Simulation summary

Q: What does HSE06 give for CoSi2Zr2(010) surface (C2/m) (7.7 Å film)?
A: The work function is 4.20 eV.

Task: estimate the HSE06 result for the (10-11) surface of La6Al7 (R-3m) (5.0 Å film).
Answer: work function 2.69 eV

Q: What does HSE12 give for the (101) surface of Pt2Ag3 (I4/mmm) (8.3 Å film)?
A: The work function is 4.61 eV.

Task: estimate the HISS result for Al4CoNi2(0001) surface (R-3m) (6.5 Å film).
Answer: work function 4.70 eV